* rhombohedral tungsten molybdenum boride WMoB4 (No. 160): PBEsol D(E) averaged from about 0.2 eV below to about 0.2 eV above EF 0.304 states/eV per atom
* tetragonal WSi2 (101) surface, 14.9 Å film: AM05 D(E) averaged from about 0.2 eV below to about 0.2 eV above EF 0.371 states/eV per atom
* orthorhombic zirconium niobium nitride Zr2NbN3 (010) surface (No. 71), 6.8 Å film: PBE (remark: doubtful) D(E) averaged from about 0.2 eV below to about 0.2 eV above EF 0.344 states/eV per atom
* monoclinic tungsten molybdenum silicide WMoSi4 (100) surface (No. 12), 7.9 Å film: WC D(E) averaged from about 0.2 eV below to about 0.2 eV above EF 0.564 states/eV per atom
* Na2FeCdAs2 (P-4m2), (001) surface, 21.6 Å film: PBEsol D(E) averaged from about 0.2 eV below to about 0.2 eV above EF 0.730 states/eV per atom, near-EF spin polarization -69.14 %, maximum atom-resolved spin moment 2.953 Bohr magnetons
* hexagonal VSi2 (0001) surface, 8.5 Å film: PW91 D(E) averaged from about 0.2 eV below to about 0.2 eV above EF 0.715 states/eV per atom
* monoclinic YCBr (No. 12): LDA D(E) averaged from about 0.2 eV below to about 0.2 eV above EF 0.273 states/eV per atom
* rhombohedral Ce2NAs (11-20) surface (No. 166), 5.6 Å film: PBEsol (remark: doubtful) D(E) averaged from about 0.2 eV below to about 0.2 eV above EF 3.006 states/eV per atom
* monoclinic Be3Cu intermetallic (No. 12): LDA D(E) averaged from about 0.2 eV below to about 0.2 eV above EF 0.156 states/eV per atom
* orthorhombic Co3Cu2 intermetallic (No. 71), (001) surface plane, 12.6 Å film: r²SCAN D(E) averaged from about 0.2 eV below to about 0.2 eV above EF 0.804 states/eV per atom, near-EF spin polarization -59.81 %, maximum atom-resolved spin moment 1.890 Bohr magnetons
* tetragonal NiCuAl2 intermetallic (No. 123), (110) surface plane, 8.2 Å film: PBE D(E) averaged from about 0.2 eV below to about 0.2 eV above EF 0.366 states/eV per atom
* CaCo2As2, (101) film, about 7 Å thick (on the ordered crystal's own axes), with Sb for the outermost As: SCAN D(E) averaged from about 0.2 eV below to about 0.2 eV above EF 0.681 states/eV per atom